Simulation summary

## ZB InP, Sn_In–Va_In, charge -2, atom: Sn with 4 P at 2.49 to 2.55 Å, part of the defect
r²SCAN results
Sn Bader charge q (ground state): 0.97 e

## bare α-Al2O3(0001), ligand transfer O* + TiF4 → O-TiF3* + F*, which hands F to a top Al atom (originally bonded to 3 O), 1.37 nm² cell
ωB97M-V//r2SCAN+rVV10 results
remark: not checked against measurements
adsorption energy before reaction (negative if bound): -4.33 eV
reaction energy from the separated reactants to the product: -4.37 eV

## the gas-phase silylation RhCl(PF3)2 + SiHCl3 → Rh(SiCl3)(PF3)2 + HCl
transition-state theory with Eckart tunneling on ωB97M-V//ωB97X-D3(BJ) results
remark: not checked against measurements; overstated, as the saddle lies below the reactants
log₁₀ of the second-order rate constant (cm³ molecule⁻¹ s⁻¹) in the infinite-pressure limit at 100 °C: -14.8
log₁₀ of the second-order rate constant (cm³ molecule⁻¹ s⁻¹) in the infinite-pressure limit at 200 °C: -14.9
log₁₀ of the second-order rate constant (cm³ molecule⁻¹ s⁻¹) in the infinite-pressure limit at 300 °C: -14.9
log₁₀ of the second-order rate constant (cm³ molecule⁻¹ s⁻¹) in the infinite-pressure limit at 400 °C: -14.9

## cubic Sc2O3 [Ia-3], La on Sc's site, on the 8a site with 6 O neighbours at a mean 2.12 Å
DD-RSH-CAM results
off-center distance of the La dopant, charge state +2: 0.07 Å

## single gas-phase pair of neutral La and Re atoms, lowest electronic state found, head-on collision, by centre-of-mass energy
scalar-relativistic PBE0 results
remark: not checked against measurements
turning-point distance for a collision energy of 1000 eV: 0.761 Å
turning-point distance for a collision energy of 3000 eV: 0.563 Å

## AlCl₂I(ads) → AlCl₂(ads) + I(ads) on Al-terminated D023-ZrAl₃(110)
rev-vdW-DF2 results
remark: this method puts whole depositions too far uphill
reaction energy relative to isolated adsorbed species, without coadsorbate interactions: -0.12 eV

## aqueous complexation of [Au(C₂O₄)(H₂O)₂]⁺ by C₂O₄²⁻ yielding [Au(C₂O₄)₂]⁻ + 2 H₂O, ligand, in any protonation state: oxalate
PBE0-D3(BJ)/SMD//B3LYP-D4 with 12 explicit outer waters results
remark: the same calculation in ωB97M-V/SMD missed its lab check; the method's mean absolute error on like measurements is 3.3 log units
log10 of the association constant at 25 °C: 6.2

## pristine (-111) facet of monoclinic-phase ZrO₂, ordered monolayer of the phosphonic acid C11H26NO3P (R-PO(OH)2 → RPO3H* + H*, R = 11-aminoundecyl, H* on a surface anion), 4.51 molecules per nm², 2 per cell
optB88-vdW on rev-vdW-DF2 geometries results
remark: this kind of calculation missed its lab check; such changes were mostly too negative; a proton has passed between the heads, so the equation gives their average form
work function shift ΔΦ on coating (vacuum-level step, excluding band bending): -1.20 eV